Calculated properties

compound, symmetry, method, result
KPdNpSe₃, Cmcm, r²SCAN+rVV10, field gradient Vzz (K) 0.38 ×10²¹ V/m²; field gradient's asymmetry (K) 0.61; quadrupole coupling size (K) 0.561 MHz; highest NQR line (K) 0.297 MHz
CaMg₄Si₃, P4/mmm, r2SCAN, field gradient Vzz (Ca) 0.52 ×10²¹ V/m²; field gradient's asymmetry (Ca) 0.00; quadrupole coupling size (Ca) 0.514 MHz; highest NQR line (Ca) 0.110 MHz; field gradient Vzz (Mg) -0.13 ×10²¹ V/m²; field gradient's asymmetry (Mg) 0.62